[HSE] ordered In0.25Al0.25Ga0.5As (No. 8): mixing energy relative to InAl3As4 and InGa3As4 in the Cm structure = 1.493 meV atom⁻¹